DFT results

- TiNbMo$_2$ in Imm2, orthorhombic, (010) surface, 4.4-Å-thick slab: DFT (LDA) (remark: doubtful: it includes the strain energy of another functional's geometry) surface energy 2.72 J/m2
- ZnIn$_2$ in I4/mcm, tetragonal, (101) surface, 8.6-Å-thick slab: DFT-PBE surface energy 0.44 J/m2
- LaAl2Ge2 in P-3m1, (11-20) surface, 6.5 Å film: DFT-PBEsol (remark: doubtful: it includes the strain energy of another functional's geometry) surface energy 0.98 J/m2
- LiMnPO$_4$ in I$\bar{4}$, tetragonal, (100) surface, 12.1-Å-thick slab: DFT-PBEsol surface energy 0.62 J/m2
- VTaC$_2$ in R$\bar{3}$m, rhombohedral, (10$\bar{1}$0) surface, 4.4-Å-thick slab: DFT-PBEsol surface energy 3.92 J/m2
- Pb2SSe in P4/nmm, (100) surface, 8.6 Å film: DFT-PBEsol surface energy 0.33 J/m2
- TiSi in Cmmm, orthorhombic, (100) surface, 5.4-Å-thick slab: DFT (LDA) (remark: doubtful: it includes the strain energy of another functional's geometry) surface energy 2.04 J/m2
- trigonal Cd2AsBr in P3m1, No. 156, (11-20) slab, 8.9 Å thick film: PBEsol+D3(BJ) (remark: doubtful: it includes the strain energy of another functional's geometry) surface energy 0.33 J/m2
- zinc blende HgTe, (110) surface, 7.0-Å-thick slab: SevenNet-0 (machine-learned potential) surface energy 0.10 J/m2
- NbW in Cmmm, (010) surface, 20.5 Å film: DFT-r2SCAN (remark: doubtful: it includes the strain energy of another functional's geometry) surface energy 2.80 J/m2
- tetragonal BaFe$_2$As$_2$, (101) surface, 11.4-Å-thick slab: DFT-r2SCAN (remark: doubtful: it includes the strain energy of another functional's geometry) surface energy 1.29 J/m2
- Co$_2$GaAl$_2$ in P3m1, trigonal, (11$\bar{2}$0) surface, 6.0-Å-thick slab: DFT-PBEsol surface energy 1.91 J/m2
- ordered W$_{0.5}$Mo$_{0.5}$Si$_2$ in C2/m, monoclinic, (100) surface, 7.8-Å-thick slab: DFT-PBEsol surface energy 2.68 J/m2
- rutile-type CaBr$_2$ in P4$_2$/mnm, tetragonal, (001) surface, 6.6-Å-thick slab: MACE-MPA-0 (machine-learned potential) surface energy 0.36 J/m2
- rock salt LiCl, (001) surface, 5.1-Å-thick slab: PET-MAD-S 1.6 (machine-learned potential) surface energy 0.17 J/m2
- Nb in Im-3m, (111) surface, 7.5 Å film: DFT-PBE (remark: doubtful: it includes the strain energy of another functional's geometry) surface energy 2.41 J/m2; vs expt.: Nb (Im-3m): mean surface energy 2.21 J/m² (at melting point, in vacuum, zero creep)